Simulation summary

- TiFe in No. 221: DFT-PBEsol density of states within about 0.2 eV of the Fermi level 0.294 states/eV per atom
- Cr4Sn2CN in No. 164: DFT-PBEsol density of states within about 0.2 eV of the Fermi level 0.852 states/eV per atom, spin polarisation near the Fermi level -16.02 %, largest spin moment on one atom 0.722 μB
- δ-yttrium dihydride: WC density of states within about 0.2 eV of the Fermi level 0.233 states/eV per atom, mean Fermi velocity 6.215 10⁵ m/s
- LiYAgP2 in Pmmm: LAK density of states within about 0.2 eV of the Fermi level 0.288 states/eV per atom
- AuAg2Bi2 in No. 64, at 1 GPa: DFT-r2SCAN density of states within about 0.2 eV of the Fermi level 0.411 states/eV per atom
- purple gold (AuAl2), uniaxial [111] strain of +1%: DFT-PBEsol density of states within about 0.2 eV of the Fermi level 0.305 states/eV per atom, mean Fermi velocity 10.84 10⁵ m/s, energy relative to the unstrained cell 0.843 meV/atom, uniaxial stress, positive in tension 1.428 GPa
- TaNbN in P3m1: DFT-r2SCAN density of states within about 0.2 eV of the Fermi level 0.369 states/eV per atom, mean Fermi velocity 6.588 10⁵ m/s
- PtNi3Si4 in No. 146, at 3 GPa: DFT-PBEsol density of states within about 0.2 eV of the Fermi level 0.363 states/eV per atom
- EuSrTi2O6 in No. 121, +1% isotropic strain within the (100) plane: DFT-PBEsol (remark: doubtful) density of states within about 0.2 eV of the Fermi level 0.594 states/eV per atom, spin polarisation near the Fermi level 68.43 %
- Ni2Cu in I4/mmm, +2% biaxial strain in the (001) plane: DFT-PBE density of states within about 0.2 eV of the Fermi level 1.390 states/eV per atom, mean Fermi velocity 2.276 10⁵ m/s, spin polarisation near the Fermi level -71.05 %, largest spin moment on one atom 0.502 μB
- simple cubic germanium: DFT-PBEsol density of states within about 0.2 eV of the Fermi level 0.459 states/eV per atom, mean Fermi velocity 14.29 10⁵ m/s, shear modulus (Hill average) 25.95 GPa, Young's modulus (Hill average) 70.23 GPa, elastic constant C11 167.7 GPa, elastic constant C12 35.73 GPa [expt.: Ge (Fd-3m): shear modulus 54.5 GPa (isotropic aggregate from single-crystal elastic constants); Ge (cubic, Fd-3m): Young's modulus 130.3 GPa (298 K)]
- CuSnO2, two-dimensional crystal, +1.5% in-plane biaxial strain: DFT-r2SCAN (remark: doubtful) density of states within about 0.2 eV of the Fermi level 0.252 states/eV per atom